[DFT (r2SCAN)] hexagonal CeZn5 (No. 191): density of states within about 0.4 eV of the Fermi level = 0.841 states/eV per atom, largest spin moment on one atom = 0.948 μB
[HSE06+D3(BJ)] rhombohedral ordered Zr0.75Ti0.25Te2 (No. 166): density of states within about 0.4 eV of the Fermi level = 0.195 states/eV per atom
[optB88-vdW] tetragonal MgLaPdSi2 (No. 119), arsenic on the silicon site, 1/10 substitution: density of states within about 0.4 eV of the Fermi level = 0.245 states/eV per atom
[HSE03] Pd4Ag (R-3m), neutral Pd vacancy (next to 3 Ag and 9 Pd), 35-atom cell: density of states within about 0.4 eV of the Fermi level = 1.062 states/eV per atom
[BEEF-vdW] CrPt2Au (P4/mmm): density of states within about 0.4 eV of the Fermi level = 0.835 states/eV per atom, spin polarisation near the Fermi level = 68.41 %, largest spin moment on one atom = 3.123 μB
[DFT (PBEsol)] hexagonal ordered ScP0.5As0.5 (No. 194), neutral phosphorus vacancy, 32-site supercell: density of states within about 0.4 eV of the Fermi level = 0.331 states/eV per atom
[BEEF-vdW] monoclinic Ca3Tl4Al2 (No. 12): density of states within about 0.4 eV of the Fermi level = 0.416 states/eV per atom
[AM05] cubic Ag3AsSe4 (No. 215), neutral silver-on-arsenic antisite, 32-site supercell: density of states within about 0.4 eV of the Fermi level = 0.534 states/eV per atom
[DFT (LDA)] trigonal MoCu2Al6 (No. 164), iron on the molybdenum site, 1/4 substitution: density of states within about 0.4 eV of the Fermi level = 0.460 states/eV per atom, spin polarisation near the Fermi level = -10.81 %, net spin moment of the cell = 2.268 μB, largest spin moment on one atom = 1.934 μB
[r²SCAN+rVV10] cubic MnCoPtZn (No. 216), neutral cobalt vacancy, 32-site supercell: density of states within about 0.4 eV of the Fermi level = 0.574 states/eV per atom, spin polarisation near the Fermi level = -32.87 %, net spin moment of the cell = 40.03 μB, largest spin moment on one atom = 3.838 μB
[DFT (r2SCAN)] Ta6V7 (R-3m): density of states within about 0.4 eV of the Fermi level = 0.958 states/eV per atom
[HSE06+D3(BJ)] trigonal ordered SnS1.5Te0.5 (No. 156): density of states within about 0.4 eV of the Fermi level = 0.141 states/eV per atom
[r²SCAN+SOC] trigonal BaYP2O8 (No. 164): density of states within about 0.4 eV of the Fermi level = 0.767 states/eV per atom
[DFT (PBEsol)] rhombohedral Ti3CrN4 (No. 166), neutral titanium-on-chromium antisite, 32-site supercell: density of states within about 0.4 eV of the Fermi level = 0.426 states/eV per atom, spin polarisation near the Fermi level = -0.46 %, net spin moment of the cell = 4.974 μB, largest spin moment on one atom = 1.759 μB
[DFT (r2SCAN)] RuPtNi2Al4 (P4mm), neutral Pt vacancy, 32-atom cell: density of states within about 0.4 eV of the Fermi level = 0.381 states/eV per atom
[BEEF-vdW] tetragonal Ru2Co2PtAl5 (No. 99), neutral cobalt vacancy (14-fold site), 40-site supercell: density of states within about 0.4 eV of the Fermi level = 0.492 states/eV per atom, spin polarisation near the Fermi level = 0.62 %
[r²SCAN+D3(BJ)] monoclinic TaPt2Se2S3Te (No. 8): density of states within about 0.4 eV of the Fermi level = 0.253 states/eV per atom, energy of mixing from TaPt2Se5Te and TaPt2S5Te in the Cm structure = -29.70 meV/atom
[DFT (r2SCAN)] hexagonal Zr5Al4 (No. 193), zinc on the aluminum site (13-fold site), 1/16 substitution: density of states within about 0.4 eV of the Fermi level = 0.786 states/eV per atom
[rev-vdW-DF2] tetragonal ScHfGa6 (No. 123), neutral scandium-on-gallium antisite (next to 8 Ga and 4 Hf), 32-site supercell: density of states within about 0.4 eV of the Fermi level = 0.382 states/eV per atom
[DFT (PBEsol)] La2Zn4Al3Si (C222), Mg substituting for Zn (site 2 of 3), 1 in 12: density of states within about 0.4 eV of the Fermi level = 0.296 states/eV per atom
[SOGGA] rhombohedral SrPtAuIn (No. 160), tin on the indium site, 1/8 substitution (remark: doubtful: the average over energy may be far from the value at the Fermi level itself, and can even change the other way): density of states within about 0.4 eV of the Fermi level = 0.418 states/eV per atom
[hybrid DFT (HSE06)] orthorhombic Ca2Au3Ga4Al (No. 21), germanium on the gallium site (site 2 of 3), 1/12 substitution: density of states within about 0.4 eV of the Fermi level = 0.335 states/eV per atom
[DFT (r2SCAN)] Ag12Zn3Ga (P4/mmm), neutral Ag vacancy (site 4 of 5), 32-atom cell: density of states within about 0.4 eV of the Fermi level = 0.271 states/eV per atom
[vdW-DF3-opt2] monoclinic Zr2NiGeSi (No. 12): density of states within about 0.4 eV of the Fermi level = 0.545 states/eV per atom
[hybrid DFT (HSE06)] tetragonal Mg8In (No. 139), neutral magnesium vacancy (next to 2 In and 10 Mg), 27-site supercell: density of states within about 0.4 eV of the Fermi level = 0.380 states/eV per atom
[hybrid DFT (HSE06)] rhombohedral Zr2Nb3Fe (No. 166): density of states within about 0.4 eV of the Fermi level = 0.625 states/eV per atom
[DFT (r2SCAN)] tetragonal Pt5SnSb (No. 123), neutral antimony vacancy, 28-site supercell (remark: doubtful: the average over energy may be far from the value at the Fermi level itself, and can even change the other way): density of states within about 0.4 eV of the Fermi level = 0.362 states/eV per atom
[hybrid DFT (HSE06)] tetragonal Zr2AuZn (No. 139), indium on the zinc site, 1/8 substitution: density of states within about 0.4 eV of the Fermi level = 0.805 states/eV per atom
[DFT (PBEsol)] rhombohedral V3Cr2Al2 (No. 166), neutral chromium vacancy, 28-site supercell: density of states within about 0.4 eV of the Fermi level = 1.057 states/eV per atom, spin polarisation near the Fermi level = 3.19 %, net spin moment of the cell = 2.93 μB, largest spin moment on one atom = 0.928 μB
[r²SCAN+rVV10] tetragonal Ti2CrPt9 (No. 123): density of states within about 0.4 eV of the Fermi level = 0.637 states/eV per atom, spin polarisation near the Fermi level = 36.48 %, largest spin moment on one atom = 3.481 μB
[DFT (PBEsol)] rhombohedral CdSnAsSb (No. 160), lithium on the cadmium site, 1/7 substitution: density of states within about 0.4 eV of the Fermi level = 0.215 states/eV per atom
[DFT (PBEsol)] tetragonal Nb2In (No. 139): density of states within about 0.4 eV of the Fermi level = 0.894 states/eV per atom